{"formula": "GdAlO2", "sg": "#147", "xc": "r²SCAN", "formation enthalpy [eV per atom]": -3.01}
{"formula": "TbMo2Fe10", "sg": "#71", "xc": "GGA-PBEsol", "formation enthalpy [eV per atom]": 0.01}
{"formula": "zirconium(IV) oxynitrate", "sg": "#14", "xc": "r²SCAN+rVV10", "formation enthalpy [eV per atom]": -1.23}
{"formula": "MnBi", "sg": "P4/mmm", "xc": "r²SCAN", "formation enthalpy [eV per atom]": 0.20, "experiment": "MnBi (NiAs type, P63/mmc): formation enthalpy = -20.1 kJ/mol (298 K)"}
{"formula": "Fe9(OH)27·5H2O", "sg": "#1", "xc": "r²SCAN+U+rVV10", "formation enthalpy [eV per atom]": -1.23}
{"formula": "Co2GaTaS6", "sg": "#160", "xc": "r²SCAN+rVV10", "formation enthalpy [eV per atom]": -0.78}
{"formula": "RbLi5Ca3B21F6", "sg": "P4/mmm", "xc": "r²SCAN+rVV10", "formation enthalpy [eV per atom]": -1.30}
{"formula": "MgAuInSe2", "sg": "#164", "xc": "r²SCAN+rVV10", "formation enthalpy [eV per atom]": -0.78}